Computed values

With HSE06-D3(BJ)//r2SCAN+rVV10, we obtain for the reaction GaCl2* + F* → Ga vacancy + GaFCl2(g) at a top Ga atom (originally bonded to 3 F and 2 O) on fluorinated (010)-oriented beta-phase Ga2O3, fluorine areal density 11.6×10¹⁴ cm⁻² (lateral cell area of 1.37 nm²) (remark: not checked against measurements; a state may be metastable; the surface is metastable, as it has a lower form) a ΔE_des of the etch product of 4.13 eV. With r2SCAN+rVV10, we obtain for the reaction Zr(NH2)* + 3 F* → Zr vacancy + ZrF3(NH2)(g) at a top Zr atom (originally bonded to 6 F) on (100) surface of β-ZrF4 (lateral cell area of 1.54 nm²) (remark: not checked against measurements) a ΔE_des of the etch product of 3.83 eV. Calculations on the reaction Hf(hfac)2* + 2 F* → Hf vacancy + HfF2(hfac)2(g) at a top Hf atom (originally bonded to 6 F) on amorphous HfF4 (1.39 nm² cell) with r2SCAN+rVV10 (remark: not checked against measurements; a state may be metastable; one site of one small amorphous model) yield a ΔE_des of the etch product of 3.44 eV. With RPBE//r2SCAN+rVV10, we obtain for the reaction Hf(OCH3)3* + F* → Hf vacancy + HfF(OCH3)3(g) at a top Hf atom (originally bonded to 6 F) on HfF4(100) (1.52 nm² cell) (remark: not checked against measurements; a state may be metastable) a ΔE_des of the etch product of 0.66 eV.